Calculated properties

amorphous HfO2 with 6.7 OH per nm², reaction [C6H6N]* + MoO2Cl2 → Cl* + [C6H6N]MoO2Cl at a full inhibitor layer of aniline (bound by aniline + OH* → C6H6N* + H2O; 4.2 per nm²), less one molecule per cell,, 1.19 nm² cell
functional: optB88-vdW//r2SCAN+rVV10
remark: not checked against measurements; in the adsorbed product the ligand only bridges to the surface; one patch of a glass that a learned potential made
reaction energy to the adsorbed products, relative to the separated reactants: -0.39 eV

Si(001)-(2×1) surface terminated with hydrogen except at the reaction site, band of the Ge-C stretch of CH3 bonded to Ge (mixed with the motion of the slab's own bonds; one mode per cell) at the reacting site after the step SiH3CH3(g) → SiH3* + CH3* (at the two atoms of one dimer (bare Ge and bare Ge)), lateral cell size 2.4 nm²
functional: PBEsol
remark: not checked against measurements; the product may have lower forms; rough, from few k-points
total in-plane IR intensity per cell (both components added): 5.4 km/mol

amorphous InGaZnO4 film surface with an areal OH density of 6.9/nm², inhibitor layer of (dimethylamino)trimethylsilane (bound by SiMe3(NMe2) + H* → SiC3H9* + C2H7N), lateral cell area 1.16 nm², 0.9 molecules per square nanometre
functional: r2SCAN+rVV10
remark: one patch of a glass that a learned potential made; the slab has a lower form
highest occupied level of the slab relative to vacuum: -5.90 eV
LUMO energy of the slab relative to the vacuum level: -4.04 eV

Ru(0001), with a quarter layer of O in hcp hollows (2×2), N atom (bonded to N) of intact adsorbed N2, coverage 0.99 per nm²
functional: PBEsol ΔSCF on r2SCAN+rVV10 geometries
remark: not checked against measurements
N 1s binding energy shift relative to N bonded to N in gas-phase N2, after adding the work function of the adsorbate-free surface: -5.80 eV

germanium, Bi_Ge
functional: HSE06 + a hydrogenic model with r2SCAN's band mass
remark: an unsure finite-size correction; spin-orbit coupling matters here, and is left out; too shallow, from the light mass at Γ; this method missed its lab check
(+1/0) level relative to the valence band maximum: 0.76 eV
(+1/0) level's depth below the conduction band minimum: 0.00 eV
experiment: Ge (Fd-3m): defect level below the conduction band 0.012 eV (for Bi, donor, impurity concentration below 5e15 cm-3)

Rh(111) with 9.1×10¹⁴ cm⁻² F adsorbed on the terrace, etch step *RhF3 + *F → RhF4(g) (the Rh is an adatom, and takes F from the terrace), lateral cell area of 0.99 nm²
functional: r2SCAN+rVV10
remark: not checked against measurements; r2SCAN+rVV10's magnetism here may be an artefact
ΔEr to the lowest-energy adsorbed product found: -0.84 eV

the reaction cyclo[CH(CH2CH3)CH2CH2CH2CH2]* → cyclo[C(CH2CH3)CH2CH2CH2CH2]* + H* on Ni-terminated δ-Ni2Si(100) (axes b < a < c)
functional: harmonic transition-state theory on optB88-vdW//rev-vdW-DF2
remark: the same calculation in rev-vdW-DF2 missed its lab check on barriers
log10 of the forward rate constant in s⁻¹ at 200 °C: 2.4
log10 of the forward rate constant in s⁻¹ at 300 °C: 4.1
log10 of the forward rate constant in s⁻¹ at 400 °C: 5.3
log10 kb (s⁻¹ per site, unit coverages) at 300 °C: 8.7
reactive sticking coefficient at 300 °C (log10): -4.3

gas-phase reaction [Pb(NMe2)2]2 → 2 Pb(NMe2)2
functional: a collision-limit estimate on ωB97M(2)//PBE0-D3(BJ)
remark: not checked against measurements
log10 k∞ (s⁻¹), upper bound, 200 °C: 3.8
log10 k∞ (s⁻¹), upper bound, 300 °C: 6.7
log10 k∞ (s⁻¹), upper bound, 400 °C: 8.7

SiOₓ (amorphous, x = 1.75, cell formula Si40O70), reaction Si-O + HF → Si-F + H-O of one molecule with one Si-O bond, single typical site, bond length 1.62 Å, target Si coordination: 4 O, leaving O coordination: 2 Si, bond angle at O: 135°, evaluated for the reaction product
functional: r2SCAN+rVV10
remark: the glass is a bond-switching model; the attacked bond doesn't fully break
distance between the attacked Si and the leaving O: 1.87 angstrom
d(Si–F) between the attacked atom and the F from the molecule: 1.67 angstrom
distance between the F of the molecule and the transferred H: 3.21 angstrom
distance of the transferred hydrogen atom from the leaving oxygen atom: 0.99 angstrom

α-cristobalite SiO2(101) with 4.9 Q³ silanols/nm², O atom (in C2H5Cl2HfO2; bonded to C and Hf; accepting an H bond from O) of the adsorbed product of the step O-HfCl3* + glycol → O-HfCl2(OCH2CH2OH)* + HCl (earlier: HfCl4 binds at O-H and loses Cl as HCl), at a coverage of 0.61/nm²
functional: PBEsol ΔSCF on r2SCAN+rVV10 geometries
remark: not checked against measurements; the product may have lower forms
core-level O 1s binding-energy shift (relative to O bonded to H and C in gaseous glycol, the mean over its unlike such atoms): -1.39 eV

the reaction Ni(Me-amd)* → Ni* + Me-amd* on Al/Ni-terminated NiAl(110) precovered with 5.3 Al(CH3) per nm², 0.94 nm² cell, Me-amd: N,N'-dimethylacetamidinate
functional: rev-vdW-DF2
remark: this method missed its lab check on clean surfaces' barriers; an adsorbed state may be short-lived; the saddle has no imaginary mode on a rigid slab
Ea from the adsorbed reactant: 0.46 eV
reverse activation barrier from the separately adsorbed products: 1.04 eV

a-SiO2/a-InGaZnO4 stack, In atom (bonded to 5 O at 1.99 to 2.34 Å; 2.9 Å from the defect's centre; 0.5 Å into the amorphous SiO2 from the interface) at an O vacancy with added Cl (charge +1; 0.6 Å into the amorphous InGaZnO4 from the interface) in a stack
functional: r2SCAN ΔSCF on HSE06 geometries
remark: atoms' shifts narrowly missed their lab check; one small model of the interface; includes a wider rearrangement of the stack
ΔEB(In 3d) relative to the same atom in the defect-free system: 0.44 eV

alpha-aluminum oxide, N_O-N_O complex, charge +2, C1 symmetry, atom: the other of the defect's two N, with 1 N and 3 Al as neighbours
functional: r2SCAN
Einstein frequency along the stiffest axis (all other atoms fixed): 976 cm⁻¹
ν̃_E (intermediate-stiffness axis, all other atoms fixed): 560 cm⁻¹
single-atom vibrational frequency in the softest direction with all other atoms frozen: 464 cm⁻¹

silicon monovacancy near the interface of HfO2 with the (001) face of silicon, 4-fold Si-coordinated site in Si, 1.7 Å away from interface 1, where the upper Si(001) face meets HfO2
functional: r2SCAN
remark: one site in one model; one charge is only metastable; includes a wider rearrangement of the stack; not converged with the cell's size; the same calculation in HSE06 missed its lab check
trap energy ET − EV for the +2/+1 transition, referenced to the Si valence band: -0.04 eV
trap energy ET − EV for the +1/0 transition, referenced to the Si valence band: 0.78 eV

loss of H⁺ from the neutral complex [Zr(O2)(OH)2(H2O)2] to give [Zr(O2)(OH)3(H2O)]⁻ in water, ligand, in any protonation state: peroxide
functional: ωB97M-V/C-PCM//B3LYP-D4 with no outer waters and a literature proton hydration energy
remark: the same calculation in ωB97M-V/SMD missed its lab check
acid ionization constant (pK_a) at 25 °C: 5.3

reaction Ti(NH3)(Cp)* → Ti(NH3)* + (Cp)* on N/Ti-terminated TiN(100)
functional: RPBE//rev-vdW-DF2
remark: this method puts whole depositions too far uphill
ΔrE for separately adsorbed species: 1.75 eV

dissociation of adsorbed HBr into Br* and H* on Mo(110) at a Br precoverage of 3.6 nm⁻², simulation cell of 1.12 nm² in the surface plane
functional: RPBE//rev-vdW-DF2
remark: the saddle is mainly another motion than the bond's breaking; the clean surface's value is doubtful
transition-state energy relative to that on the clean surface, both referenced to the gas phase: 0.14 eV

AlMe3 adsorbed on InP(100)-(2×2), ending in P dimers with one H each, molecular adsorbate, areal density 0.72 nm⁻²
functional: HSE06-D3//r2SCAN+rVV10
remark: not checked against measurements; counts from the monomer, though the vapour can be largely dimers; at best metastable, as a reacted form is lower in r2SCAN+rVV10
adsorption energy, negative when adsorption is favourable: -1.28 eV

PH3⁺ + SnH2 + 2e⁻ fragmentation channel of gas-phase SnH2(PH3) under electron impact
functional: r2SCAN-D4//ωB97X-D3(BJ)
remark: not checked against measurements
thermodynamic threshold energy at 0 K: 10.41 eV

wurtzite CdSe (space group P63mc), interstitial Si
functional: r2SCAN+rVV10
closest silicon–selenium distance, charge state +2: 2.56 angstrom
closest silicon–selenium distance, charge state 0: 2.38 angstrom

bare Cu(111) surface, reaction AlMe3 → AlMe2* + Me* (AlMe3 = trimethylaluminium) at a full inhibitor layer of acetic acid (bound by AcOH → C2H3O2* + ½ H2; 6.7 per nm²), less one molecule per cell,, 1.48 nm² supercell, gas pressure 10 Pa
functional: transition-state theory on r2SCAN+rVV10
remark: not checked against measurements; from a constrained structure, not a true saddle; the inhibitors move aside, over an unknown barrier; the true top may be higher; with estimated vibrations
Arrhenius activation energy of the reaction from the adsorbed state at 250 °C: 0.84 eV
log10 of the prefactor of the reaction from the adsorbed state in s⁻¹ at 250 °C: 13.1
log10 of the rate constant from the adsorbed state in s⁻¹ at 250 °C: 5.0
common logarithm of the rate coefficient for the reverse process (per second) at 250 °C: -4.2
log10 of the reactive sticking coefficient at 250 °C: -0.7

Ti in place of Hf at the 180° domain wall on (100) in polar orthorhombic (Pca21) HfO2, with the tetragonal pattern kept and the polar layers in register, charge 0, defect at (0, 0, 0) of the non-polar parent's cell, one defect per 51 Å² of wall
functional: PBEsol on r2SCAN+rVV10 geometries
remark: not checked against measurements
absolute energy difference between the two domains: 0.001 eV

the gas-phase oxidative addition Ir(CH2CHCH2)(CO)3 + SiH2Cl2 → Ir(CH2CHCH2)(SiH2Cl)Cl(CO)3
functional: ωB97X-D3(BJ)
Si···Cl distance for the cleaved bond in the product: 3.00 angstrom
Si-Cl Mayer BO (cleaved bond, product): 0.13
product Ir-Si bond length (bond formed by the reaction): 2.38 angstrom
Ir–Si Mayer bond order in the product (new bond): 0.73
product Ir-Cl bond length (bond formed by the reaction): 2.38 angstrom
Ir–Cl Mayer bond order in the product (new bond): 0.71

the reaction CH2CH(CH2)O* → CH2CH(CH)O* + H* on Ir(211)
functional: optB88-vdW//rev-vdW-DF2
remark: the same calculation in rev-vdW-DF2 missed its lab check
Ea from the adsorbed reactant: 0.95 eV

β-Si3N4(0001) surface terminated with 6.0 OH nm⁻² and 6.0 NH nm⁻², dicarbonyl(methylcyclopentadienyl)(nitrosyl)molybdenum adsorbed, 1.50 nm² supercell, gas pressure 10 Pa
functional: transition-state theory on optB88-vdW//r2SCAN+rVV10
remark: not checked against measurements; the slab has a lower form
log10 θ_mol,eq (fractional, non-reactive) at 250 °C: -6.1

nitrogen-on-oxygen substitutional defect in amorphous indium-gallium-zinc oxide (In:Ga:Zn molar ratio of 2:3:1), O site with d(O–Ga) = 1.87 Å and d(O–In) = 2.12, 2.14 Å in the defect-free cell
functional: DD-PBE0
remark: a learned potential made the glass; not checked against measurements, and a related check on crystals missed; one site in one model
(+1/-1) level's depth below the conduction band minimum: 1.14 eV
(+1/-1) level relative to the valence band maximum: 2.54 eV

formation of [VO(O2)(H2O)4]⁺ from [VO2(H2O)4]⁺ and H2O2 in aqueous solution with release of H2O, ligand, in any protonation state: peroxide
functional: DLPNO-CCSD(T)/CBS//B3LYP-D4 plus ωB97M-V/SMD solvation with no outer waters
remark: not checked against measurements, and ωB97M-V/SMD's mean absolute error on binding constants is 8.1 log units
log10 equilibrium constant (25 °C): 5.4

V_O in a-Ga2O3, realization no. 1 of the 180-atom cell
functional: HSE06 (relaxed in HSE06)
remark: a learned potential made the glass; not checked against measurements
percolation barrier for migration, referenced to the deepest site, charge +2: 2.03 eV

transition state of the gas-phase oxidative addition MoCp2 + Si2H6 → Mo(SiH3)2Cp2, along the triplet reaction coordinate
functional: ωB97X-D3(BJ)
imaginary-mode wavenumber (magnitude): 123 cm⁻¹
sum of Hirshfeld charges on the atoms of the first reactant: 0.25 e
Nα − Nβ on the first reactant fragment: 1.66

gas-phase negative ion formation via e⁻ + ClOF → ClO + F⁻
functional: B2GP-PLYP-D3(BJ)//ωB97X-D3(BJ)
remark: not checked against measurements
thermodynamic threshold energy at 0 K: -1.83 eV

amorphous In-Ga-O with In:Ga = 1:1, Ga atom (neighbours O at 1.86, 1.86, 1.90, 1.91 and 2.13 Å; nearest metal In at 2.99 Å; 3.01 Å from the defect) at an O vacancy (charge +2; the missing O was bonded to 1 In and 2 Ga; nearest metals Ga at 1.7 Å, Ga at 1.8 Å, In at 2.1 Å, Ga at 3.0 Å and Ga at 3.2 Å)
functional: HSE06 on r2SCAN geometries
remark: such values missed their lab check; a learned potential made the glass
NQCC C_Q for Ga-71: 8.0 MHz
ηQ: 0.81

free-standing GeO2 in the rutile structure (P42/mnm, (101) slab, thickness = 5 cation layers), uncovered surfaces
functional: r2SCAN+rVV10
remark: not checked against measurements
surface energy (mean of both faces): 2.06 J m-2
ΔE vs. bulk rutile (P42/mnm): 597.2 meV per cation
absolute value of the vacuum-level discontinuity across the film: 0.00 eV